Calculated properties

[ωB97M-V//ωB97X-D3(BJ)] gas-phase ion-pair formation e⁻ + Al(EtCp)Me2 → Al(EtCp)Me⁺ + CH3⁻ + e⁻ (remark: not checked against measurements): thermodynamic threshold energy at 0 K = 8.11 eV
[r2SCAN-D4//PBE0-D3(BJ)] the gas-phase reaction Rh(allyl)(CO)3 → Rh(allyl)(CO)2 + CO (remark: not checked against measurements): BDE at 298 K = 62.4 kJ mol⁻¹
[r2SCAN + spin-orbit coupling] As₇Re₃ (Im3̄m, #229), r2SCAN structure: ρ₀λ product (constant mean free path approximation) = 65.6 ×10⁻¹⁶ Ω m²
[rev-vdW-DF2] surface reaction HfNCl(ads) → HfN(ads) + Cl(ads) on HfN(100) with mixed Hf/N termination (remark: this method puts whole depositions too far uphill; the program warned about an electronic state): reaction energy at infinite separation of the adsorbed species = 0.38 eV
[HSE06-D3(BJ)//r2SCAN+rVV10] otherwise clean Ge(001) 2×1 surface with one substitutional Sn atom dimerised with the first atom, reaction Cl* + H* → HCl(g) (recombinative desorption) at neighbouring atoms of two dimers in one row (Ge-Cl and Ge-H), 2.56 nm² cell (remark: r2SCAN+rVV10 missed its lab check on barriers): activation energy barrier (Ea) = 1.41 eV, Ea,rev (from adsorbed products) = 0.06 eV, max(Ej − Ei) over all states i and later states j of the reaction path, including the desorbed state = 1.75 eV
[scalar-relativistic r2SCAN] isolated neutral Ag–Ba diatomic system, lowest electronic state found, classical scattering by the repulsive part of the potential, Ag striking Ba at rest, by laboratory energy (remark: not checked against measurements): nuclear stopping cross section at 179 eV = 475 eV Å², nuclear stopping cross section at 536 eV = 936 eV Å², nuclear stopping cross section at 1785 eV = 1800 eV Å², nuclear stopping cross section at 5356 eV = 2920 eV Å²
[r2SCAN ΔSCF on r2SCAN+rVV10 geometries] bare NiAl(110) surface, C atom (bonded to 3 H and N) of intact adsorbed HNEtMe, coverage 1.08 per nm² (remark: not checked against measurements; the hole is probably overscreened in this small cell): core-level C 1s binding-energy shift (relative to C bonded to 3 H and N in gaseous HNEtMe, after adding the adsorbate-free surface's work function) = -0.45 eV, final-state (screening) part of the C 1s shift (relative to C bonded to 3 H and N in gaseous HNEtMe, after adding the adsorbate-free surface's work function) = -2.16 eV
[LAK on r2SCAN geometries] amorphous InGaZnO₄ (a-InGaZnO₄), O atom (neighbours Zn at 1.96 Å (which has 4 O), Ga at 2.03 Å (5 O), In at 2.13 Å (5 O), In at 2.29 Å (6 O); 2.71 Å from the defect) at an O vacancy (charge +2; the missing O was bonded to 1 In, 1 Ga and 2 Zn; nearest metals Zn at 2.2 Å, Zn at 2.4 Å, In at 2.4 Å, Ga at 3.0 Å and In at 3.6 Å) (remark: such values missed their lab check; a learned potential made the glass; includes a lasting rearrangement of the glass; the sign means little, as η is near 1): nuclear quadrupole coupling constant C_Q of ¹⁷O = 1.88 MHz, EFG tensor asymmetry = 0.82
[DFT (PBEsol)] wurtzite aluminium nitride (P6₃mc, #186), substitutional Sr impurity at the Al site (Sr_Al), charge -1: on-site IFC of Sr (softest axis) = 15.6 eV/Å², on-site force constant of Sr along the intermediate principal axis = 16.9 eV/Å², largest eigenvalue of the on-site force-constant matrix of Sr = 16.9 eV/Å²
[rev-vdW-DF2//r2SCAN+rVV10] Pt (111), bare, reaction RuCpEt(CO)2 → C9H9O2Ru* + H* (by C-H scission; RuCpEt(CO)2 = dicarbonyl(cyclopentadienyl)(ethyl)ruthenium), 1.07 nm² cell (remark: r2SCAN+rVV10 missed its lab check on barriers; its electronic state is in doubt): ETS − EIS, with the adsorbed state as initial state (IS) = 0.66 eV, transition-state energy referenced to the reactants at infinite separation = -1.48 eV
[r2SCAN+rVV10] O₂ adsorbed on the clean Ti(0001) surface, coverage 0.84 per nm², reacted: split into 2 × O (on Ti), 1 O-O bond opened (remark: this method missed its lab check; the slab's magnetism is unchecked; the slab's magnetism is probably much exaggerated): reactive adsorption energy from the gas (negative if exothermic) = -12.13 eV
[r2SCAN-D4/SMD//B3LYP-D4] the aqueous oxidation of the Si-Ge bond of Si(GeH3)F2-GeH3 (a cluster model of SiGe) by HO2⁻, 3 further explicit waters, etchant at 1 mol/L, an alternative to the lowest path found, multistep oxidation (remark: this method missed its lab check; rough, as a constrained structure stands in for a saddle; ωB97M-V's barriers for Ge and SiGe are far above those from measured etch rates): Δ‡G at 25 °C (greatest increase from the reactants or any preceding local minimum) = 43.2 kJ mol⁻¹